First-principles data

| Crystal | Space group | Theory | Result |
|---|---|---|---|
| BaIn2Al | Cmcm | r²SCAN | ωp 3.77 eV; root mean square (RMS) electron velocity on the Fermi surface 7.09 ×10⁵ m/s; product of resistivity and mean free path 25.7 ×10⁻¹⁶ Ω m²; plasma frequency along the direction where it is lowest 2.91 eV; largest principal value of ωp 4.76 eV; electrical resistivity times electron mean free path (ρ·λ) for transport along the best axis 16.5 ×10⁻¹⁶ Ω m² |
| tetragonal titanium ruthenium germanide Ti4Ru5Ge | P4/mmm | r²SCAN | ωp 3.36 eV; root mean square (RMS) electron velocity on the Fermi surface 6.26 ×10⁵ m/s; product of resistivity and mean free path 29.1 ×10⁻¹⁶ Ω m²; plasma frequency along the direction where it is lowest 0.97 eV; largest principal value of ωp 4.06 eV; electrical resistivity times electron mean free path (ρ·λ) for transport along the best axis 20.1 ×10⁻¹⁶ Ω m² |
| orthorhombic Y-Pd-Sn compound Y2PdSn | Amm2 | r²SCAN | ωp 2.86 eV; root mean square (RMS) electron velocity on the Fermi surface 4.10 ×10⁵ m/s; product of resistivity and mean free path 26.1 ×10⁻¹⁶ Ω m²; plasma frequency along the direction where it is lowest 1.47 eV; largest principal value of ωp 4.10 eV; electrical resistivity times electron mean free path (ρ·λ) for transport along the best axis 13.6 ×10⁻¹⁶ Ω m² |
| Sc3Co8Cu | R3m | r²SCAN | ωp 3.24 eV; root mean square (RMS) electron velocity on the Fermi surface 2.41 ×10⁵ m/s; product of resistivity and mean free path 14.4 ×10⁻¹⁶ Ω m²; plasma frequency along the direction where it is lowest 2.86 eV; largest principal value of ωp 3.41 eV; electrical resistivity times electron mean free path (ρ·λ) for transport along the best axis 13.0 ×10⁻¹⁶ Ω m² |
| SrAg5Zn2 | Immm | r²SCAN | ωp 5.61 eV; root mean square (RMS) electron velocity on the Fermi surface 8.00 ×10⁵ m/s; product of resistivity and mean free path 13.4 ×10⁻¹⁶ Ω m²; plasma frequency along the direction where it is lowest 5.34 eV; largest principal value of ωp 6.08 eV; electrical resistivity times electron mean free path (ρ·λ) for transport along the best axis 11.7 ×10⁻¹⁶ Ω m² |
| cubic Sc-Pt-Zn compound ScPtZn2 | Fm-3m | r²SCAN | ωp 5.40 eV; root mean square (RMS) electron velocity on the Fermi surface 7.27 ×10⁵ m/s; product of resistivity and mean free path 12.5 ×10⁻¹⁶ Ω m² |
| Ta5Mo3 | P2/m | r²SCAN | ωp 5.73 eV; root mean square (RMS) electron velocity on the Fermi surface 5.23 ×10⁵ m/s; product of resistivity and mean free path 8.69 ×10⁻¹⁶ Ω m²; plasma frequency along the direction where it is lowest 5.18 eV; largest principal value of ωp 6.04 eV; electrical resistivity times electron mean free path (ρ·λ) for transport along the best axis 8.04 ×10⁻¹⁶ Ω m² |
| orthorhombic Sr-Au-In compound Sr2AuIn5 | Cmcm | r²SCAN | ωp 3.25 eV; root mean square (RMS) electron velocity on the Fermi surface 5.55 ×10⁵ m/s; product of resistivity and mean free path 27.9 ×10⁻¹⁶ Ω m²; plasma frequency along the direction where it is lowest 2.74 eV; largest principal value of ωp 3.66 eV; electrical resistivity times electron mean free path (ρ·λ) for transport along the best axis 21.5 ×10⁻¹⁶ Ω m² |
| tetragonal Mg-Ag compound Mg7Ag | I4/mmm | r²SCAN | ωp 7.61 eV; root mean square (RMS) electron velocity on the Fermi surface 10.9 ×10⁵ m/s; product of resistivity and mean free path 9.54 ×10⁻¹⁶ Ω m²; plasma frequency along the direction where it is lowest 7.59 eV; largest principal value of ωp 7.66 eV; electrical resistivity times electron mean free path (ρ·λ) for transport along the best axis 9.47 ×10⁻¹⁶ Ω m² |
| orthorhombic copper chromium titanium sulfide CuCrTiS4 | Imma | r²SCAN | ωp 0.32 eV; root mean square (RMS) electron velocity on the Fermi surface 1.87 ×10⁵ m/s; product of resistivity and mean free path 974 ×10⁻¹⁶ Ω m²; plasma frequency along the direction where it is lowest 0.21 eV; largest principal value of ωp 0.42 eV; electrical resistivity times electron mean free path (ρ·λ) for transport along the best axis 583 ×10⁻¹⁶ Ω m² |
| orthorhombic barium copper arsenide BaCuAs2 | Fmm2 | r²SCAN | ωp 3.01 eV; root mean square (RMS) electron velocity on the Fermi surface 3.53 ×10⁵ m/s; product of resistivity and mean free path 20.6 ×10⁻¹⁶ Ω m²; plasma frequency along the direction where it is lowest 1.14 eV; largest principal value of ωp 3.73 eV; electrical resistivity times electron mean free path (ρ·λ) for transport along the best axis 14.2 ×10⁻¹⁶ Ω m² |
| cubic Sc-Co-Rh-Ga compound ScCoRhGa | F-43m | r²SCAN | ωp 2.82 eV; root mean square (RMS) electron velocity on the Fermi surface 4.05 ×10⁵ m/s; product of resistivity and mean free path 28.1 ×10⁻¹⁶ Ω m² |